Calculated properties

compound	case	functional	remark	ε(+1/0) − E_VBM, Si0.75Ge0.25 [eV]
N on Si's site with added H near the interface of SiO2 on Si0.75Ge0.25(001) strained to Si	distance from interface 1 into the Si0.75Ge0.25: 8.1 Å	HISS	one site in one model; one charge is only metastable; the passivant doesn't stay bonded at the defect; the same calculation in HSE06 missed its lab check	-0.28